First-principles data

compound & symmetry & system & functional & remark & mean tensile surface stress (τ11 + τ22)/2 [N/m] \\
\hline
(-111) fibrous red phosphorus surface & - & outermost layer 12 P, subsurface P & r²SCAN+rVV10 & - & 0.0 \\
(001) Y5Ir3 surface & P4/ncc, no. 130 & outermost layer half a plane of Y, subsurface 4 Y & DFT (r2SCAN) & - & 0.2 \\
(101) europium dicarbide surface & I4/mmm, no. 139 & outermost layer half a plane of Eu, subsurface C & DFT (r2SCAN) & - & -0.7 \\
(010) HfZrO surface & P21/c, no. 14 & outermost layer half a plane of O, subsurface HfZr & DFT (r2SCAN) & - & 0.5 \\
(010) Rb2Pb4O7 surface & P-1, no. 2 & outermost layer Rb2PbO2, subsurface O & DFT (r2SCAN) & - & -0.1 \\
(110) ordered MgTe0.75S0.25 surface & Pmn21, no. 31 & outermost layer MgS, subsurface MgTe & r²SCAN+rVV10 & - & 0.0 \\
(001) NdBi2O4Cl surface & P4/mmm, no. 123 & outermost layer half a plane of Cl, subsurface Bi & DFT (r2SCAN) & 4f levels left out & 0.0 \\
(001) RhSiTe surface & P21/c, no. 14 & outermost layer Te, subsurface Si & DFT (r2SCAN) & - & 0.1 \\
Mg2Ga5 & I4/mmm & (110) surface, ending in Mg over 4 Ga & DFT (r2SCAN) & - & 1.5 \\
CeCo2Si2 & I4/mmm & (001) surface, ending in half a plane of Ce over Si & DFT (r2SCAN) & - & 0.8 \\
(100) ordered Sn0.25Ge0.75 surface & P-4m2, no. 115 & outermost layer half a plane of Ge, subsurface SnGe & DFT (r2SCAN) & - & -0.4 \\
(001) zinc pyrovanadate surface & P-1, no. 2 & outermost layer 2 O, subsurface Zn & DFT (r2SCAN) & - & 3.7 \\
(100) tin diiodide surface & C2/m, no. 12 & outermost layer half a plane of Sn, subsurface I & r²SCAN+rVV10 & - & 0.1 \\
(11-21) LaRu3Si2 surface & P6/mmm, no. 191 & outermost layer half a plane of Ru, subsurface LaRu2Si2 & DFT (r2SCAN) & - & 1.4 \\
GeAs4Se7 & P-3m1 & (10-12) surface, ending in Se over AsSe & r²SCAN+rVV10 & - & 0.2 \\
(001) BaPt2P surface & I41/amd, no. 141 & outermost layer half a plane of Pt, subsurface BaP & r²SCAN+rVV10 & - & -1.2 \\
Y2SnTe4 & C2/m & (20-1) surface, ending in Te over Y & r²SCAN+rVV10 & - & 0.7 \\
(103) Sr2Cu3O4Cl2 surface & I4/mmm, no. 139 & outermost layer half a plane of Cu, subsurface O2Cl & DFT (r2SCAN) & - & 0.3 \\
(001) RhGa3 surface & Cmcm, no. 63 & outermost layer Ga, subsurface RhGa & DFT (r2SCAN) & - & -0.2 \\
(001) HfTi4N4 surface & I4/m, no. 87 & outermost layer HfTi4N4, subsurface HfTi4N4 & DFT (r2SCAN) & - & 4.7 \\
Y2S3 & Pnma & (101) surface, ending in S over S and YS & DFT (r2SCAN) & - & 1.0 \\
(111) C15 SrRh2 surface & - & outermost layer half a plane of Rh, subsurface Sr & DFT (r2SCAN) & - & 1.9 \\
(010) Ag3SbS4 surface & Pmn21, no. 31 & outermost layer 2 S, subsurface 2 Ag & DFT (r2SCAN) & - & 0.2 \\
(010) Zr2Al3 surface & Fdd2, no. 43 & outermost layer half a plane of Al, subsurface Zr & DFT (r2SCAN) & - & 1.7 \\